* bulk diffusion of Be in Rh: RPBE (remark: the same calculation in r2SCAN missed its lab check) energy of substitutional Be above the most favourable Be configuration there 0.00 eV, relative energy of the substitutional Be–vacancy pair on Rh sites, referenced to the most stable Be state there 1.68 eV, energy difference between the Be interstitial or interstitialcy and the most stable state of Be there 1.21 eV